formula  space group  case  method  result
NaCrTiO4  Pmmn  -  r2SCAN meta-GGA  bulk modulus 88 GPa
Y6RuTe2  P-62m, hexagonal  -  r2SCAN+rVV10  magnetic moment per atom 0.00 μB/atom
Be3AlAsTe3  P3m1  (10-10) surface  r2SCAN+rVV10  surface energy γ 0.65 J/m2
Hf2Zr4SiBr12  P-1  (101) surface  r2SCAN+rVV10  surface energy γ 0.26 J/m2
FeCo4Al3  P4/mmm  -  r2SCAN meta-GGA  theoretical density 6.79 g/cc; energy above the convex hull of competing phases 21 meV atom⁻¹; energy of cohesion 4.74 eV atom⁻¹; total density of states (TDOS) at E_F 0.23 per eV per atom
MgNiTi2O6  R3, rhombohedral  -  r2SCAN+U  bulk modulus 190 GPa
HfSi5N8  C2/m, monoclinic  point defect O_N  the study of a defect in HSE06 (with r2SCAN's lattice and size correction)  donor level below the CBM (HSE06) 0.88 eV; defect acceptor charge transition level (CTL) relative to E_V from the HSE06 hybrid functional 3.33 eV; deepest defect energy level above the VBM or below the CBM, whichever is closer (DFT-HSE06) 0.88 eV
LaNb3O9 (001) surface  C2/m, monoclinic  -  DFT (PBEsol)  surface energy γ 0.76 J/m2
Th2ZrO6  P-3m1  -  HSE06 hybrid DFT  computed minimum direct band gap 5.51 eV
CrNbMo2O10  Pmn21  -  r2SCAN+U  volume per atom 17.0 Å3/atom
HoPd2Ge  Pnma  -  r2SCAN meta-GGA  volume per atom 18.0 Å3/atom
GdSnI8O23F  P1, triclinic  -  HSE06 hybrid DFT  computed band-gap energy 3.92 eV
Cs2CaSnI6  P21/c, monoclinic  point defect H_i  r2SCAN+rVV10, against HSE06's band edges  donor depth below E_c 1.24 eV; acceptor level above the VBM 0.52 eV; ionisation energy of the defect's deepest level with respect to the closer band edge 0.52 eV
LiMgScTeO6  P1, triclinic  -  r2SCAN meta-GGA  volume per atom 11.3 Å3/atom
CdGa4Sb4Se  R3m, rhombohedral  -  r2SCAN+rVV10  computed band-gap energy 0.46 eV
Li2CuGaAl2Ge6N12  Pc  -  r2SCAN meta-GGA  theoretical density 5.11 g/cc; energy above the convex hull of competing phases 21 meV atom⁻¹; energy of cohesion 4.65 eV atom⁻¹
Rb3Mg2ZnAs3 (001) surface  Cmme, orthorhombic  -  r2SCAN+rVV10  semilocal electron affinity χ = E_vac − E_C 0.11 eV; semilocal ionization energy 1.58 eV
ZrNi4In  F-43m, cubic  -  r2SCAN meta-GGA  magnetic moment per atom 0.04 μB/atom
Ga2TiSe4  P3m1  -  HSE06 hybrid DFT  computed minimum direct band gap 0.83 eV; computed E_gap with SO coupling 0.46 eV; theoretical density 4.48 g/cc; energy above the convex hull of competing phases 25 meV atom⁻¹
Zr2N2Po  P21/m, monoclinic  -  HSE06 hybrid DFT  computed band-gap energy 1.07 eV
In4GaO6(PO4)  P-1  -  r2SCAN meta-GGA  magnetic moment per atom 0.00 μB/atom
Sn3O2Br2  P21/m, monoclinic  -  r2SCAN+rVV10  bulk modulus 20 GPa
SnSb2O6(OH)2  C2/m, monoclinic  -  the RPA on parting layers (on PBEsol's orbitals, with r2SCAN+rVV10's spacing and relaxation)  E_exf (RPA) 48.4 meV/Å²
KNi4P3  P4/mmm, tetragonal  -  r2SCAN meta-GGA  magnetic moment per atom 0.00 μB/atom
InPaO3  Pm-3m, cubic  -  r2SCAN meta-GGA  magnetic moment per atom 0.00 μB/atom
YB3O6 (001) surface  C2/c, monoclinic  -  r2SCAN+rVV10  ionization energy 6.79 eV
2H-Si  -  -  r2SCAN meta-GGA  magnetic moment per atom 0.00 μB/atom
Hg3Zn3Se4S2  Fdd2, orthorhombic  -  r2SCAN+rVV10  hydrogenic donor binding energy 4.0 meV; effective Bohr radius of a hydrogenic donor 116.1 Å; ε_static (point-charge screening) 15.3
ZnInBr3  Pnma, orthorhombic  -  r2SCAN+rVV10  bulk modulus 24 GPa
Hf9Zr12N22  R-3m, rhombohedral  -  r2SCAN meta-GGA  volume per atom 12.2 Å3/atom
Tl8Al4Si2Te3Se11  P1, triclinic  -  r2SCAN+rVV10  theoretical density 6.45 g/cc; energy above the convex hull of competing phases 3 meV atom⁻¹; energy of cohesion 3.55 eV atom⁻¹
ZnGeP2  P-42c, tetragonal  point defect V_Zn  r2SCAN, against HSE06's band edges  donor depth below E_c 0.50 eV; acceptor level above the VBM 0.47 eV; ionisation energy of the defect's deepest level with respect to the closer band edge 0.47 eV